- rubidium–tin neutral-atom pair in isolation, most stable electronic state found within the spin-unrestricted approach: scalar-relativistic r2SCAN expectation value of S² (0.7 Å apart) 3.76, expectation value of S² (0.8 Å apart) 0.77, expectation value of S² (0.9 Å apart) 0.76, expectation value of S² (1 Å apart) 0.76, expectation value of S² (1.1 Å apart) 0.76, expectation value of S² (1.2 Å apart) 0.76